Crystal & Symmetry & System & Method & Remark & Result \\
\hline
Ca3Ir2Ge4 & C2/m & (010)-oriented surface, t_film = 8.6 Å & DFT-HSE06 & - & near-Fermi-level density of states (DOS, window half-width ≈ 0.2 eV) 0.283 states/eV per atom \\
SrPtGe3 & I4mm & (100) surface, 9.0 Å film & r²SCAN+rVV10 & doubtful & near-Fermi-level density of states (DOS, window half-width ≈ 0.2 eV) 0.350 states/eV per atom \\
PtNi3 & R-3m & (10-10)-oriented surface, t_film = 4.5 Å & HISS & - & near-Fermi-level density of states (DOS, window half-width ≈ 0.2 eV) 0.253 states/eV per atom; spin polarisation near the Fermi level -14.55 %; largest atomic spin magnetic moment 1.355 Bohr magnetons \\
Ta3WC3 & R3m & (11-20)-oriented surface, t_film = 4.6 Å & r²SCAN+SOC & - & near-Fermi-level density of states (DOS, window half-width ≈ 0.2 eV) 0.437 states/eV per atom \\
TiPdZn2 & F-43m & (110)-oriented surface, t_film = 4.3 Å & optB88-vdW & doubtful & near-Fermi-level density of states (DOS, window half-width ≈ 0.2 eV) 1.015 states/eV per atom \\
Mg3La3AuIn2 & P-62m & - & DFT-r2SCAN & - & near-Fermi-level density of states (DOS, window half-width ≈ 0.2 eV) 0.814 states/eV per atom \\
W2Ga2Al7 & C2/m & (010)-oriented surface, t_film = 4.1 Å & DFT-HSE06 & - & near-Fermi-level density of states (DOS, window half-width ≈ 0.2 eV) 0.704 states/eV per atom \\
PtNi3Cu2Al4 & P3m1 & (11-20) surface, 4.0 Å film & r²SCAN+rVV10 & - & near-Fermi-level density of states (DOS, window half-width ≈ 0.2 eV) 0.563 states/eV per atom \\
EuTl3 & Pm-3m & (111)-oriented surface, t_film = 8.2 Å & EV93 & doubtful & near-Fermi-level density of states (DOS, window half-width ≈ 0.2 eV) 1.130 states/eV per atom \\
CoNi2Cu & P4/mmm & - & HSE12s & doubtful: the cells may be in different spin or electronic states, so their differences needn't come from the stated change & near-Fermi-level density of states (DOS, window half-width ≈ 0.2 eV) 0.279 states/eV per atom; spin polarisation near the Fermi level -27.54 %; largest atomic spin magnetic moment 2.031 Bohr magnetons \\
barium iridium trioxide (BaIrO3) & P63mc & (10-10)-oriented surface, t_film = 14.8 Å & DFT-PBEsol & - & near-Fermi-level density of states (DOS, window half-width ≈ 0.2 eV) 0.491 states/eV per atom \\
Hf5MoRu4 & P4/mmm & (101)-oriented surface, t_film = 6.3 Å & vdW-DF-C09 & - & near-Fermi-level density of states (DOS, window half-width ≈ 0.2 eV) 0.684 states/eV per atom \\
VRh2Pt & Ama2 & - & DFT-PBEsol & - & near-Fermi-level density of states (DOS, window half-width ≈ 0.2 eV) 0.736 states/eV per atom; Hill shear modulus 131.1 GPa; modulus of elasticity (Hill average) 341.4 GPa; Poisson's ratio from the Hill-averaged bulk and shear moduli 0.302; longitudinal wave velocity of the polycrystalline aggregate 5.785 km s⁻¹; transverse wave speed cT in a polycrystalline solid 3.082 km s⁻¹ \\
RuIr4 & I4/m & (110)-oriented surface, t_film = 17.1 Å & r²SCAN+SOC & - & near-Fermi-level density of states (DOS, window half-width ≈ 0.2 eV) 1.000 states/eV per atom \\
WIr2In & P4/mmm & (110)-oriented surface, t_film = 16.1 Å & DFT-r2SCAN & - & near-Fermi-level density of states (DOS, window half-width ≈ 0.2 eV) 0.481 states/eV per atom \\
Fe5Pt4Pd & P4/mmm & - & DFT-HSE06 & - & near-Fermi-level density of states (DOS, window half-width ≈ 0.2 eV) 0.417 states/eV per atom; spin polarisation near the Fermi level -50.57 %; largest atomic spin magnetic moment 3.490 Bohr magnetons \\
BaMgCu2 & R-3m & (11-20)-oriented surface, t_film = 9.0 Å & TM & - & near-Fermi-level density of states (DOS, window half-width ≈ 0.2 eV) 0.614 states/eV per atom \\
HfZr3N2 & Amm2 & (010) surface, 7.6 Å film & DFT (LDA) & - & near-Fermi-level density of states (DOS, window half-width ≈ 0.2 eV) 0.767 states/eV per atom \\
Ni3Sn2 & R-3m & (10-11)-oriented surface, t_film = 17.6 Å & DFT-HSE06 & - & near-Fermi-level density of states (DOS, window half-width ≈ 0.2 eV) 0.449 states/eV per atom \\
Fe5B2 & Cmmm & (100)-oriented surface, t_film = 5.8 Å & DFT-HSE06 & - & near-Fermi-level density of states (DOS, window half-width ≈ 0.2 eV) 0.267 states/eV per atom; spin polarisation near the Fermi level -2.07 %; largest atomic spin magnetic moment 3.329 Bohr magnetons \\
Mg3Y2Au4 & P-3m1 & (10-10)-oriented surface, t_film = 16.4 Å & DFT (LDA) & doubtful: the cells may differ in a second way, such as a distortion that only some of them made, so their differences needn't come from the stated change & near-Fermi-level density of states (DOS, window half-width ≈ 0.2 eV) 0.541 states/eV per atom \\
MgLa2Zn & Fm-3m & (110)-oriented surface, t_film = 10.7 Å & r²SCAN+D3(BJ)-ATM & - & near-Fermi-level density of states (DOS, window half-width ≈ 0.2 eV) 0.970 states/eV per atom \\
V2S & P4/nmm & sheet, 3 layers & vdW-DF2 & - & near-Fermi-level density of states (DOS, window half-width ≈ 0.2 eV) 0.734 states/eV per atom \\
Ba2Ag & P-3m1 & (10-10)-oriented surface, t_film = 16.4 Å & DFT-r2SCAN & - & near-Fermi-level density of states (DOS, window half-width ≈ 0.2 eV) 0.991 states/eV per atom \\